At the band alignment (HSE06, as a correction to r2SCAN+rVV10) level, the (010) surface of Ta3O6N (space group Cm) (against: GaAs) (remark: a learned potential puts a cut that couldn't be used 0.17 J/m² lower) shows a barrier for electrons from GaAs by HSE06 at the most stable face of -0.46 eV, a barrier for holes from GaAs by HSE06 at the most stable face of 2.19 eV and a limiting barrier from GaAs by HSE06 of -0.46 eV.